Calculated properties

At the HSE06 (partly with r²SCAN force constants) + T-matrix level, iridium substituting for carbon in 4H-silicon carbide [P6$_{3}$mc, hexagonal] (4H polytype, quasi-cubic (k) C site, charge +1) (remark: not checked against measurements; the defect's scattering is probably a little low; a weak resonance can come from the cell's size; from a small supercell, whose images affect the defect strongly) shows a resonance frequency for phonon scattering of 1.9 THz.